We ran DFT-LDA on the (10-10) surface plane of rhombohedral AgMg [#166] (thickness t = 4.3 Å) and found that its work function is 4.0 eV.
When a 2D form of rhombohedral CrBr3 (number of layers: 1) is calculated with DFT-LDA, the ionization energy is 6.3 eV.
When the (0001) surface plane of A-type Y2O3 [#164] (thickness t = 11.6 Å) is calculated with MS2, the ionization energy is 6.4 eV.
We ran MACE-MPA-0 (machine-learned potential) on the (100) surface of GeSiO4 [Cmmm] (9.1 Å film) and found that its surface energy is 1.2 J/m2.
When the (10-10) surface plane of hexagonal CdSe (thickness t = 7.6 Å) is calculated with GGA-PBEsol, the electron affinity is 4.5 eV. In the lab, CdSe (wurtzite, P63mc) shows an electron affinity of 4.95 eV (300 K).
We ran MACE-MPA-0 (machine-learned potential) on TiSiGe [Fdd2] and found that its volume is 15 Å³/atom.
We ran GGA-PBEsol on the (11-20) surface plane of rhombohedral Ga3In2As5 [#160] (thickness t = 6.2 Å) and found that its mean distance to the nearest neighbour is 2.480 Å, its distance between the film's outermost nuclei is 4.836 Å and its shortest distance between two atoms is 2.425 Å.
We ran DFT-LDA on the (010) surface plane of orthorhombic SiSn [#44] (H-capped slab of thickness 8.4 Å) and found that its ionization energy is 4.3 eV.